First-principles data

## Sn₂CdO₂Br₂, N_O in a sheet, dopant: N, 16.7%
HSE12s results
remark: doubtful
E_vac − E_CBM: 5.34 eV

## Al₃Cu₂NiZr₃ (P31m), neutral Cu_Zr, 27-atom supercell, elemental reference states
GGA-PBEsol results
ΔE_f: 2.21 eV

## LaScCu4 (P6/mmm)
HSE results
remark: doubtful: it includes the strain energy of another functional's geometry
E_f: -0.20 eV per atom

## CuNi₂Co (P4/mmm)
GGA-PBEsol results
lattice constant a: 2.469 Å
unit cell dimension c: 6.956 Å
D_calc: 9.395 g/cm^3
average distance from each atom to its closest neighbor: 2.439 Å
shortest interatomic distance: 2.429 Å